Calculated properties

formula & system & functional & remark & result \\
\hline
fluorinated α-Al2O3(1-102), with 8.2 terminal F and 8.2 bridging F per nm² & etch step *AlF3 + *O + HF(g) + HF(g) → *AlF3-F + *O-H + HF(g) (HF splitting its H-F bond over AlF3 and O, with a second HF as the proton's relay), simulation cell with a 1.22 nm² cross-section parallel to the surface & r2SCAN+rVV10 & not checked against measurements; the surface is metastable, as it has a lower form & reaction energy (from the separated reactants to the separated products) -1.56 eV \\
amorphous HfO2 with 6.7 OH per nm² & reaction O-H* + HfCp2Me2 → O-Hf(C5H5)Me2* + CpH (HfCp2Me2 = bis(cyclopentadienyl)dimethylhafnium) at a full inhibitor layer of (dimethylamino)trimethylsilane (bound by SiMe3(NMe2) + H* → SiC3H9* + C2H7N; 2.5 per nm²), 1.19 nm² cell & ωB97M-V//r2SCAN+rVV10 & not checked against measurements; one patch of a glass that a learned potential made & reaction energy (from the separated reactants to the adsorbed products) 0.88 eV; reaction energy (from the separated reactants to the separated products) 1.23 eV \\
amorphous SiO2 with 4.1 OH per nm² & reaction [C2H3O2]* + Ru(dmpd)2 → dmpd* + [C2H3O2]Ru(dmpd) (Ru(dmpd)2 = bis(2,4-dimethylpentadienyl)ruthenium) at a full inhibitor layer of acetic acid (bound by AcOH + OH* → C2H3O2* + H2O; 3.4 per nm²), less one molecule per cell,, 1.45 nm² cell & HSE06-D3(BJ)//r2SCAN+rVV10 & not checked against measurements; one patch of a glass that a learned potential made; the slab has a lower form & reaction energy (from the separated reactants to the separated products) 1.54 eV \\
the reaction CpH* → (Cp)* + H* on Al/Ir-terminated IrAl(110) & - & rev-vdW-DF2 & not checked against measurements & reaction energy (each species adsorbed separately) 0.18 eV \\
HCl* dissociation to Cl* and H* on the Si-terminated CoSi$_{2}$(111) surface & - & r2SCAN+rVV10//rev-vdW-DF2 & not checked against measurements & reaction energy (each species adsorbed separately) -1.38 eV \\
decomposition of surface-bound CH$_{3}$CH$_{2}$CH$_{2}$CH$_{3}$ to surface-bound CH$_{3}$CH$_{2}$CH$_{2}$CH$_{2}$ and hydrogen adatom on Ru(10-11) & - & r2SCAN+rVV10//rev-vdW-DF2 & not checked against measurements & reaction energy (each species adsorbed separately) -0.63 eV \\
C$_{2}$H$_{5}$* dissociation to CH$_{3}$* + CH$_{2}$* over the Ru/Si-terminated CsCl-type RuSi(110) slab & - & RPBE//rev-vdW-DF2 & not checked against measurements & reaction energy (each species adsorbed separately) 1.06 eV \\
the reaction PFO* → PO* + F* on Rh(211) & - & r2SCAN+rVV10//rev-vdW-DF2 & not checked against measurements; the slab's lower magnetic state isn't used & reaction energy (each species adsorbed separately) -0.43 eV \\
Ag (111) surface, no adsorbates & etch step NF3(g) → F (on 3 Ag) + NF2 (near the surface, with no covalent bond to it) (NF3 breaking its N-F bond), simulation cell with a 1.15 nm² cross-section parallel to the surface & rev-vdW-DF2//r2SCAN+rVV10 & not checked against measurements; the path was followed in a higher electronic state & reaction energy (from the separated reactants to the product) -0.90 eV \\
bare Mo(110) slab & reaction [C2H5O]* + Mo(cht)(CO)3 → [C2H5O]Mo(cht)(CO)2* + CO (Mo(cht)(CO)3 = tricarbonyl(cycloheptatriene)molybdenum) at a full inhibitor layer of ethanol (bound by EtOH → C2H5O* + ½ H2; 5.9 per nm²), less one molecule per cell,, cell footprint 1.54 nm² & r2SCAN+rVV10 & not checked against measurements; the reference layer relaxed to a lower form; the separated products may be too high & reaction energy (from the separated reactants to the separated products) 0.83 eV \\
I loss from cyclo[CH(SiI)CHCHCHCH]* to the surface, giving cyclo[CH(Si)CHCHCHCH]* + I*, on Ni/Si-terminated NiSi(111) & - & RPBE//rev-vdW-DF2 & not checked against measurements & reaction energy (each species adsorbed separately) -0.74 eV \\
decomposition of surface-bound CH$_{2}$C(O)O to surface-bound CH$_{2}$CO and oxygen adatom on Pt(111) & - & optB88-vdW//rev-vdW-DF2 & not checked against measurements & reaction energy (each species adsorbed separately) 0.04 eV \\
decomposition of surface-bound CF$_{3}$CO to surface-bound CF$_{2}$CO and fluorine adatom on Ir(211) & - & RPBE//rev-vdW-DF2 & not checked against measurements & reaction energy (each species adsorbed separately) 0.47 eV \\
bare W(110) slab & reaction [S]* + Mo(CO)6 → [S]Mo(CO)5* + CO at a full inhibitor layer of benzenethiol (bound by PhSH → C6H5* + S* + ½ H2; 2.0 per nm²), cell footprint 1.48 nm² & optB88-vdW//r2SCAN+rVV10 & not checked against measurements & reaction energy (from the separated reactants to the adsorbed products) -1.31 eV; reaction energy (from the separated reactants to the separated products) 0.25 eV \\
Si(100) 2×1 with both atoms of every dimer bearing one F & etch step (*Ge)2(*SiF)SiF → the surface without it + SiF2(g) (SiF2 leaving, with its neighbour's F; Ge in place of two of the site's Si neighbours), simulation cell with a 1.18 nm² cross-section parallel to the surface & RPBE//r2SCAN+rVV10 & r2SCAN+rVV10 missed its lab check on desorption; for the first to leave a perfect terrace & reaction energy (to the separated products) 3.26 eV \\
the reaction CNC(CH3)(O)NC* → CNC(CH3)NC* + O* on Ni(111) & - & rev-vdW-DF2 & not checked against measurements & reaction energy (each species adsorbed separately) -1.42 eV \\
organosilicate glass (SiCOH) with two methyl groups to three Si (modelled as Si27C18O45H54) & reaction Si-CH3 + NH3 → Si-NH2 + CH4 of one molecule with one Si-CH3 bond, at one 1.83 Å bond picked as typical, with the attacked Si bonded to 3 O and 1 C, and the leaving C to 3 H and 1 Si at angles of 108°, 111° and 113° to the bond & r2SCAN on r2SCAN+rVV10 geometries & the same calculation in r2SCAN+rVV10 missed its lab check on reaction energies; the glass is a bond-switching model & reaction energy (from the free gas and the empty glass, with the by-product removed to the gas, negative if favourable) -0.81 eV \\
Ge(001)-(2×1), bare except at the reaction site & reaction PH2* → PH* + H* (decomposition of an adsorbed fragment; the group's H moves to a surface Ge atom that is bonded to its site, and its P atom bonds to a surface Ge atom that is bonded to its site) at neighbouring atoms of two dimers in one row (Ge-PH2 and Ge-H), cell cross-section 2.56 nm² parallel to the surface & RPBE//r2SCAN+rVV10 & not checked against measurements & reaction energy 0.10 eV \\
bare Cu(111) slab & reaction HfCp(NMe2)3 → C11H22HfN3* + H* (by C-H scission; HfCp(NMe2)3 = (cyclopentadienyl)tris(dimethylamido)hafnium) at a full inhibitor layer of aniline (bound by aniline → C6H6N* + ½ H2; 5.4 per nm²), less one molecule per cell,, cell footprint 1.48 nm² & r2SCAN+rVV10 & not checked against measurements; a product has no bond to the surface, and might desorb & reaction energy (from the separated reactants to the adsorbed products) 0.09 eV \\
β-Si$_{3}$N$_{4}$(0001) with 6.0 × 10¹⁴ NH$_{2}$/cm² and 6.0 × 10¹⁴ NH/cm² & etch step (*N)2SiF2 + HF(g) + MeOH(g) → (*N)SiF3 + *NH + CH3OH(g) (HF breaking the Si-N back bond, with MeOH as the proton's relay; once the site has reacted with 1 HF; the site also has a dative bond to *NH2), computational cell spanning 1.50 nm² in the surface plane & r2SCAN+rVV10 & not checked against measurements; other bonds change too & reaction energy (from the separated reactants to the separated products, at the best site found) -1.47 eV \\
otherwise H-terminated 4H-SiC(11-20) & reaction SiH2(g) → SiH2* (addition to dangling bonds; one Si atom bonds to the bare site) at a bare Si atom, neighbouring C site occupied by H, cell area 1.07 nm² & rev-vdW-DF2//r2SCAN+rVV10 & not checked against measurements; a structure isn't fully relaxed & reaction energy (from the separated reactants to the product) -2.50 eV \\
reaction MoCp2* → Mo(cyclo[CCHCHCHCH])(Cp)* + H* on Si-terminated tetragonal MoSi2(112) & - & r2SCAN+rVV10//rev-vdW-DF2 & this method puts whole depositions too far uphill & reaction energy (each species adsorbed separately) -1.04 eV \\
fragmentation of surface-bound CH$_{2}$OH into surface-bound CH$_{2}$ and OH on the (001) face of beta-Mo$_{2}$N terminated by molybdenum and nitrogen & - & RPBE//rev-vdW-DF2 & not checked against measurements; the program warned about an electronic state & reaction energy (each species adsorbed separately) -0.85 eV \\
reaction Al(C2H5)2(EtCp)* → Al(C2H5)2* + (EtCp)* on Al/Co-terminated CoAl(110) & - & rev-vdW-DF2 & this method puts whole depositions too far uphill & reaction energy (each species adsorbed separately) 0.14 eV \\
dissociation of adsorbed CH$_{3}$CH$_{2}$CH$_{2}$CH$_{3}$ into adsorbed CH$_{3}$CH$_{2}$CH$_{2}$CH$_{2}$ and H on the Al/Rh-terminated RhAl(110) surface & - & r2SCAN+rVV10//rev-vdW-DF2 & not checked against measurements & reaction energy (each species adsorbed separately) 0.27 eV \\
hydrogenated amorphous silicon nitride (a-SiN:H, 20 at.% H, Si$_{44}$N$_{62}$H$_{26}$ supercell) & reaction Si-H + NH3 → Si-NH2 + H2 of one molecule with one Si-H bond, attack at Si with bonds of 1.48 Å to H and 1.78, 1.81 and 1.82 Å to N, leaving H attached to 1 Si, at one 1.48 Å bond selected for a low-energy TS & r2SCAN+rVV10 & this method missed its lab check on reaction energies; the glass is a bond-switching model & reaction energy (from the free gas and the empty glass, with the by-product removed to the gas, negative if favourable) -0.91 eV \\
SiBCN glass (H atomic fraction 8%, model stoichiometry Si$_{28}$B$_{24}$N$_{54}$C$_{8}$H$_{10}$) & reaction B-C + H2O → B-OH + H-C of one molecule with one B-C bond, min. found across such bonds & PBE0-D3(BJ) on r2SCAN+rVV10 geometries & the same calculation in r2SCAN+rVV10 missed its lab check on reaction energies; the glass is a bond-switching model; this glass's gap and easiest reactions may be those of defects & reaction energy (from the free gas and the empty glass, negative if favourable) -2.49 eV \\
TiBr$_{3}$(ads) → TiBr$_{2}$(ads) + Br(ads) on C54-TiSi$_{2}$(131) (Si/Ti termination, a < b < c) & - & r2SCAN+rVV10//rev-vdW-DF2 & this method puts whole depositions too far uphill & reaction energy (each species adsorbed separately) -0.15 eV \\
the reaction CH2OH* → CH2* + OH* on N/Ti-terminated TiN(100) & - & optB88-vdW//rev-vdW-DF2 & not checked against measurements & reaction energy (each species adsorbed separately) -0.21 eV \\
CaMgSi$_{2}$O$_{6}$ glass & reaction Mg-O + H2O → Mg-OH + H-O of one molecule with one Mg-O bond, at one 1.91 Å bond picked as typical, with the attacked Mg bonded to 4 O, and the leaving O to 1 Si, 1 Mg and 1 Ca at angles of 98° and 142° to the bond & PBE0-D3(BJ) on r2SCAN+rVV10 geometries & the same calculation in r2SCAN+rVV10 missed its lab check on reaction energies; a learned potential made the glass; other bonds change too; the search is unsure in glasses with a metal; the attacked bond doesn't fully break & reaction energy (from the free gas and the empty glass, negative if favourable) 0.71 eV \\
C$_{2}$H$_{5}$_ad → C$_{2}$H$_{4}$_ad + H_ad on the (010) facet of ScSi terminated by both Sc and Si (axis lengths c < a < b) & - & r2SCAN+rVV10//rev-vdW-DF2 & not checked against measurements & reaction energy (each species adsorbed separately) 0.45 eV \\